r²SCAN+U run on Tl2NiMnO6 (space group R3, No. 146) finished: volume = 11.8 Å³ per atom
r2SCAN run on Rb2Si3O7 (space group R-3m, No. 166) finished: electronic permittivity = 2.86, lowest optical vibration = 76 cm⁻¹, highest vibration at Γ, with the longitudinal shift = 1120 cm⁻¹, width of negative permittivity between 770 and 1250 cm⁻¹ = 31 cm⁻¹
PBEsol with the coupling to phonons run on Li4Pb7 (space group Immm, No. 71) finished: Sommerfeld coefficient γ = 16.06 mJ/(mol K²)
r2SCAN run on LaScO3 (space group Imma, No. 74) (remark: without LO-TO splitting) finished: top optical phonon = 694 cm⁻¹
r²SCAN, for the best-conducting or the mean polarisation run on CaPtSi (space group P213, No. 198) finished: energy of the lowest plasmon for the best-conducting or the mean polarisation = 13.37 eV
r²SCAN+rVV10 run on ZnB2N2 (space group R-3m, No. 166) finished: energy above competing phases = 67 meV/atom, states at Fermi level = 0.07 per eV per atom
derived from perturbation theory for the dielectric response (r²SCAN) run on vacancy-ordered double perovskite Cs2HfCl6 finished: largest principal refractive index = 1.70, largest principal Born charge of Hf = 4.16 e
a learned potential, which relaxed it where DFT didn't run on Ag3S8 (space group R-3, No. 148) finished: volume, as a learned potential alone relaxes it = 19.71 Å³ per atom, formation energy, as a learned potential alone relaxes it = 0.115 eV per atom, energy above rivals, as a learned potential alone relaxes it = 145 meV per atom